First-principles data

[optB88-vdW//rev-vdW-DF2] RhCl(PF3)2(ads) → Rh(PF3)2(ads) + Cl(ads) on Rh(211) at a B precoverage of 11.2 nm⁻², A = 1.78 nm² (remark: the same calculation in rev-vdW-DF2 missed its lab check on clean surfaces' barriers; the surface itself rearranges; a bond is so stretched that an adsorbate may be little more than its pieces; it may split as it lands; only an estimate, as no saddle converged): activation energy from the adsorbed reactant = 0.23 eV